Simulation summary

compound, symmetry, method, reflectance (450 nm) [%], reflectance (550 nm) [%], reflectance (633 nm) [%], reflectance (650 nm) [%]
Pd2CuAu2, C2/m, DFT-r2SCAN, 54, 58, 62, 63
Y3Rh7As4, C2/m, DFT-r2SCAN, 47, 51, 54, 54
Mg2AgAu9, P4/mmm, DFT-r2SCAN, 50, 65, 84, 86
ordered BiSb0.5As0.5, R-3m, r2SCAN+rVV10, 96, 95, 95, 95
Pt5TlAs, P4/mmm, DFT-r2SCAN, 58, 64, 63, 63
TiWB4, Immm, DFT-r2SCAN, 61, 69, 71, 70
Y2IrSi3, Fmmm, DFT-r2SCAN, 47, 45, 45, 45
Mo2N, P6_3/mmc, DFT-r2SCAN, 50, 49, 51, 51